With r²SCAN on HSE06 geometries, we obtain for Ca on Zr's site next to Ta on Zr's site in monoclinic ZrO2 in P21/c (charge -2, spin 1/2, about C1 symmetry, nucleus: Zr with 7 O at 2.07 to 2.27 Å, 3.46 Å from the atom with the most spin) (remark: hardly checked against measurements for such a metal; the isotropic part lacks core polarization; in a test radical the isotropic part was over 25% off the all-electron value) an anisotropic component (A∥ − A_iso)/2 of the ⁹¹Zr hyperfine tensor of -0.82 MHz.
With PBEsol on HSE06 geometries, we obtain for the complex formed by a F-for-O substitution and a Ta-for-Hf substitution (F_O–Ta_Hf) in ordered Hf₀.₅Zr₀.₅O₂ in Pc, monoclinic (polar orthorhombic phase, Hf and Zr in alternate (001) planes, charge -1, spin 1/2, on the O site with 2 Hf and 2 Zr at a mean 2.19 Å, about C1 symmetry, nucleus: Zr with 6 O at 1.99 to 2.29 Å and 1 F at 2.33 Å, 3.88 Å from the atom with the most spin) (remark: hardly checked against measurements for such a metal; this charge is never the stable one; the isotropic part lacks core polarization) an anisotropic component (A∥ − A_iso)/2 of the ⁹¹Zr hyperfine tensor of -1.03 MHz.